DFT results

We ran GGA-PBEsol on polar orthorhombic (Pca21) HfO2 with Ti on 12.5% of the cation sites ((001) film at -2% biaxial strain, one quasi-random Hf28Ti4O64 cell, uniform polarization reversal with oxygen crossing the cation planes, through Pbcm) (remark: the same calculation in r2SCAN+rVV10 missed its lab check; real films switch at far lower fields) and found that its intrinsic coercive field for forward switching, from the steepest slope of the energy path is 16.1 MV/cm and its ideal coercive field from the steepest point of the switching energy profile, backward is 15.5 MV/cm.
When wurtzite-type GaN with lithium substituted on 2.08% and hafnium on 4.17% of the cation sites (no applied stress, one quasirandom Ga45Hf2LiN48 supercell, single-domain homogeneous reversal by way of the h-BN-type structure) is calculated with LDA (remark: the same calculation in r2SCAN+rVV10 missed its lab check; real films switch at far lower fields), the intrinsic coercive field for forward switching, from the steepest slope of the energy path is 35.1 MV/cm and the ideal coercive field from the steepest point of the switching energy profile, backward is 35.0 MV/cm.
We ran r²SCAN on vacancy-compensated 12.5 cation% Y-doped HfO2 in the polar Pca21 structure (3.12% of O sites vacant, dopants grouped on neighbouring cation sites) (Hf28Y4O62 cell relaxed to zero stress, spatially uniform P reversal passing through the tetragonal configuration) (remark: the same calculation in r2SCAN+rVV10 missed its lab check; real films switch at far lower fields) and found that its intrinsic coercive field for forward switching, from the steepest slope of the energy path is 15.6 MV/cm and its ideal coercive field from the steepest point of the switching energy profile, backward is 6.7 MV/cm.
When polar orthorhombic (Pca21) ZrO2 with Er on 6.25% of the cation sites and compensating vacancies on 1.56% of the O sites ((111) film at 0% biaxial strain, one quasi-random Zr30Er2O63 cell, uniform polarization reversal through the tetragonal structure) is calculated with GGA-PBEsol (remark: the same calculation in r2SCAN+rVV10 missed its lab check; real films switch at far lower fields), the intrinsic coercive field for forward switching, from the steepest slope of the energy path is 7.5 MV/cm and the ideal coercive field from the steepest point of the switching energy profile, backward is 6.4 MV/cm.
We ran GGA-PBEsol on anion-doped polar o-ZrO2 with 1.56% of the anion sites occupied by C and 1.56% of the O sites vacant as charge compensation (Zr32CO62 cell relaxed to zero stress, spatially uniform P reversal passing through the tetragonal configuration) (remark: the same calculation in r2SCAN+rVV10 missed its lab check; real films switch at far lower fields) and found that its intrinsic coercive field for forward switching, from the steepest slope of the energy path is 5.8 MV/cm and its ideal coercive field from the steepest point of the switching energy profile, backward is 5.8 MV/cm.
When Pca2₁ ZrO2 with 6.25% Nb on cation sites and 3.12% N on anion sites (no applied stress, one quasirandom Zr30Nb2O62N2 supercell, single-domain homogeneous reversal, Pbcm-mediated, O crossing from one side of the cation planes to the other) is calculated with LDA (remark: the same calculation in r2SCAN+rVV10 missed its lab check; real films switch at far lower fields), the intrinsic coercive field for forward switching, from the steepest slope of the energy path is 14.6 MV/cm and the ideal coercive field from the steepest point of the switching energy profile, backward is 14.4 MV/cm.
When wurtzite-type AlN with indium substituted on 8.33% and yttrium on 8.33% of the cation sites (no applied stress, one quasirandom Al40In4Y4N48 supercell, single-domain homogeneous reversal by way of the h-BN-type structure) is calculated with LDA (remark: the same calculation in r2SCAN+rVV10 missed its lab check; real films switch at far lower fields), the intrinsic coercive field for forward switching, from the steepest slope of the energy path is 27.8 MV/cm and the ideal coercive field from the steepest point of the switching energy profile, backward is 27.0 MV/cm.
We ran r²SCAN on HfO2 in the polar orthorhombic Pca2_1 structure with Y replacing 12.5% and Ti replacing 6.25% of the cations, charge-balanced by vacancies on 3.12% of the O sites (no applied stress, one quasirandom Hf26Y4Ti2O62 supercell, single-domain homogeneous reversal, Pbcm-mediated, O crossing from one side of the cation planes to the other) (remark: the same calculation in r2SCAN+rVV10 missed its lab check; the polar phase is strongly distorted; real films switch at far lower fields) and found that its intrinsic coercive field for forward switching, from the steepest slope of the energy path is 16.9 MV/cm and its ideal coercive field from the steepest point of the switching energy profile, backward is 26.1 MV/cm.
We ran GGA-PBEsol on polar orthorhombic (Pca21) HfO2 with Ba on 6.25% of the cation sites and compensating vacancies on 3.12% of the O sites ((001) film at 0% biaxial strain, one quasi-random Hf30Ba2O62 cell, uniform polarization reversal with oxygen crossing the cation planes, through Pbcm) (remark: the same calculation in r2SCAN+rVV10 missed its lab check; real films switch at far lower fields) and found that its intrinsic coercive field for forward switching, from the steepest slope of the energy path is 18.1 MV/cm and its ideal coercive field from the steepest point of the switching energy profile, backward is 18.0 MV/cm.
When polar orthorhombic (Pca21) Hf0.75Zr0.25O2 with Sr on 3.12% of the cation sites and compensating vacancies on 1.56% of the O sites (no applied stress, one quasirandom Hf23Zr8SrO63 supercell, single-domain homogeneous reversal, Pbcm-mediated, O crossing from one side of the cation planes to the other) is calculated with r²SCAN+rVV10 (remark: this method missed its lab check; real films switch at far lower fields), the intrinsic coercive field for forward switching, from the steepest slope of the energy path is 17.4 MV/cm and the ideal coercive field from the steepest point of the switching energy profile, backward is 17.4 MV/cm.
When polar orthorhombic (Pca21) ZrO2 with Zn on 3.12% of the cation sites and compensating vacancies on 1.56% of the O sites (Zr31ZnO63 SQS (one configuration), (111) film strained biaxially by 0%, collective polarization reversal, anions crossing the cation planes, Pbcm-mediated) is calculated with r²SCAN (remark: the same calculation in r2SCAN+rVV10 missed its lab check; real films switch at far lower fields), the intrinsic coercive field for forward switching, from the steepest slope of the energy path is 14.6 MV/cm and the ideal coercive field from the steepest point of the switching energy profile, backward is 14.1 MV/cm.
We ran r²SCAN+rVV10 on wurtzite AlN with Ca on 16.7% of the cation sites and Ti on 16.7% of the cation sites ((0001) film at -2% biaxial strain, one quasi-random Al32Ca8Ti8N48 cell, uniform polarization reversal through the layered hexagonal structure) (remark: this method missed its lab check; real films switch at far lower fields) and found that its intrinsic coercive field for forward switching, from the steepest slope of the energy path is 40.8 MV/cm and its ideal coercive field from the steepest point of the switching energy profile, backward is 40.3 MV/cm.